Simulation summary

formula	system	method	remark	shortest bond from adsorbate Si to surface O [angstrom]	shortest donor-H-to-acceptor distance in O-H···F hydrogen bonds from the surface [angstrom]	maximum change in Si–F bond length upon adsorption [angstrom]
SiF$_2$ on am-SiO$_2$ with a surface OH concentration of 4.1×10¹⁴ cm⁻²	intact molecule, surface coverage 0.69 nm^-2	r2SCAN+rVV10	one small patch, and a learned potential made the glass; the surface is metastable, as it has a lower form; at best metastable, as a reacted form is lower in r2SCAN+rVV10	2.02	1.87	0.077